{"compound": "SrMo2Si2C(001) surface", "space_group": "P4/mmm, No. 123", "method": "r²SCAN", "non-dissociative H2 adsorption energy with the r2SCAN functional [eV]": -0.13}
{"compound": "Ag4F3(10-11) surface", "space_group": "P-3m1, No. 164", "method": "r²SCAN", "non-dissociative H2 adsorption energy with the r2SCAN functional [eV]": -0.12}